DFT results

According to r2SCAN+rVV10, ZnIr2Te4 (space group Fd-3m) has an E_form of -0.32 eV atom⁻¹.

According to r2SCAN+rVV10, LiSb3O4Cl2 (space group Amm2) has an E_form of -1.55 eV atom⁻¹.

At the DFT-r2SCAN level, TiNiSb (space group No. 216) shows an E_form of -0.55 eV atom⁻¹.

According to DFT-r2SCAN, VZnB (space group Cmcm) has an E_form of -0.42 eV atom⁻¹.